Computed values

With DFT (PBEsol), we obtain for Al2Ca (space group #191) (initialized in the P6/mmm phase) a density of electronic states g(E) within roughly 0.2 eV on either side of the Fermi level of 0.459 states/eV per atom and a mean carrier speed at the Fermi energy of 7.299 10⁵ m/s.
Calculations on a freestanding sheet of ZrMo2O8 (zirconium molybdate) (both in-plane lattice constants changed by +0.5%) with DFT (PBE) yield an E_vac − E_VBM of 8.78 eV.